Calculated properties

compound, space group, case, theory, remark, result
cubic KNaTa2O6, Fm-3m, "barium dopant on a potassium site, site fraction 1/4", DFT (r2SCAN), doubtful, substitution energy -1.72 eV
KGdS2, R-3m, "(11-20) surface, 6.1 Å film", HISS, -, ionization potential 4.99 eV
Mo2CoNiSi2, R3m, "(11-20) surface, 5.8 Å film", r2SCAN+rVV10, -, work function 4.66 eV
RuIrCo3, Imm2, -, hybrid DFT (HSE06), -, calculated band gap 0.00 eV
orthorhombic Hf3InP, Cmcm, -, MACE-MPA-0 (machine-learned potential), -, shear modulus (Hill average) 42.47 GPa; Young's modulus (Hill average) 111.9 GPa; highest zone-centre vibration of the computed cell 370.8 cm⁻¹; Poisson's ratio (Hill average) 0.317; longitudinal speed of sound in a polycrystal 3.809 km/s; transverse speed of sound in a polycrystal 1.970 km/s
B2 cobalt aluminide, Pm-3m, "arsenic dopant on a cobalt site, site fraction 1/16", DFT (r2SCAN), -, lattice constant a 2.846 Å; mean distance from the doped site to its 8 nearest neighbours 2.559 Å; change in volume per atom 2.666 %
chalcopyrite-type CuPN2, -, "lead dopant on a phosphorus site, site fraction 1/8", HLE17, doubtful, calculated widest gap near the Fermi level 1.301 eV
monoclinic K2YSbS4, P2/m, "neutral yttrium-on-antimony antisite, 32-atom simulation cell, with respect to the elemental phases", MACE-MPA-0 (machine-learned potential), -, formation energy -4.83 eV
(001) orthorhombic LaCoGe2 surface, Cmcm, film thickness 8.4 Å, DFT (r2SCAN), -, mean distance to the nearest neighbour 2.549 Å; distance between the film's outermost nuclei 6.478 Å; shortest distance between two atoms 2.325 Å
cubic NaPb4B3N6, Im-3m, -, PET-OMAD-S (machine-learned potential), -, volume 15.1 Å³/atom
tetragonal Y2Pt4InGa3, P-4m2, "neutral platinum monovacancy (site 3 of 3), 30-atom simulation cell, with respect to the elemental phases", DFT (LDA), doubtful: it includes the strain energy of another functional's geometry, formation energy 1.91 eV
CsHg2InSe4, I222, -, DFT (PBEsol), -, formation energy -0.55 eV/atom
hexagonal Ba5Ga5Sn, P-6m2, "aluminum dopant on a tin site, site fraction 1/4", DFT (PBEsol), -, density of states within about 0.4 eV of the Fermi level 0.486 states/eV per atom
(010) triclinic Pb2CdS2Se surface, P1, film thickness 4.2 Å, DFT (PBEsol), -, ionization potential 5.14 eV
monoclinic Mg2GeSi2O8, C2/m, "neutral magnesium monovacancy, simulation box of 26 atoms", DD-r2SCANH, -, calculated widest gap near the Fermi level 4.680 eV; calculated gap between filled and empty levels 4.680 eV; net spin moment of the cell 2 μB; largest spin moment on one atom 0.775 μB
Ag2PbBr4, C2/m, "Cl substituting for Br (2-fold site), 1 in 16", mBEEF, doubtful: it includes the strain energy of another functional's geometry, substitution energy -0.24 eV
rhombohedral Ca2Rh3As, R-3m, "gold dopant on a rhodium site, site fraction 1/12", DFT (r2SCAN), -, density of states within about 0.4 eV of the Fermi level 0.471 states/eV per atom
tetragonal Pt5SnP, P4/mmm, "neutral platinum monovacancy (11-fold site), 28-atom simulation cell, with respect to the elemental phases", r2SCAN-L, doubtful: it includes the strain energy of another functional's geometry, formation energy 0.19 eV
rhombohedral SrIn2P2, R-3m, -, DFT (PBEsol), -, elastic constant C33 103.0 GPa; elastic constant C44 32.98 GPa; Poisson's ratio (Hill average) 0.240; longitudinal speed of sound in a polycrystal 4.587 km/s; transverse speed of sound in a polycrystal 2.682 km/s; elastic Debye temperature 299.9 K
(10-10) hexagonal La3PdSn3Ge2 surface, P-62m, film thickness 13.2 Å, DFT (r2SCAN), -, work function 2.59 eV
(010) monoclinic Au3In2Sn surface, P21/m, film thickness 3.8 Å, HSE03, doubtful: it includes the strain energy of another functional's geometry, surface energy 0.52 J/m2
Rh2Si, Pnma, -, hybrid DFT (HSE06), doubtful: it includes the strain energy of another functional's geometry, formation energy -0.92 eV/atom
orthorhombic HfTa5W6, Immm, -, GAM, doubtful: it includes the strain energy of another functional's geometry, formation energy 0.01 eV/atom
(101) tetragonal Nb8Ru surface, I4/mmm, film thickness 6.1 Å, WC, -, density of states within about 0.2 eV of the Fermi level 1.171 states/eV per atom
In4Ga4As3Sb5, P1, "P substituting for As (site 2 of 2), 1 in 6", HISS, -, calculated widest gap near the Fermi level 0.691 eV; calculated gap between filled and empty levels 0.691 eV
LiAgCl2, P-4m2, "neutral Cl vacancy, 32-atom cell", DFT (PBEsol), -, net spin moment of the cell 1 μB; largest spin moment on one atom 0.122 μB
monoclinic Hf2InTe4, P2/m, "neutral indium-on-hafnium antisite (site 2 of 2), simulation box of 28 atoms", r2SCAN+SOC, -, density of states within about 0.4 eV of the Fermi level 0.328 states/eV per atom
tetragonal VCr2Mn, I4/mmm, -, DFT (r2SCAN), doubtful: it includes the strain energy of another functional's geometry, formation energy 0.13 eV/atom
rhombohedral Li2AgInCl6, R3, "tin dopant on an indium site, site fraction 1/4", r2SCAN+rVV10, doubtful: it includes the strain energy of another functional's geometry, substitution energy 1.53 eV
Ga2SSe2, Cm, "(010) surface, 5.6 Å film", HSE12s, -, ionization potential 6.65 eV
Mn2Co3Al, Cmmm, "(010) surface, 11.9 Å film", hybrid DFT (HSE06), -, calculated band gap 0.00 eV
Hf4PdCu, P4/mmm, "(110) surface, 6.7 Å film", DFT (r2SCAN), -, mean distance to the nearest neighbour 2.746 Å; distance between the film's outermost nuclei 4.372 Å; shortest distance between two atoms 2.689 Å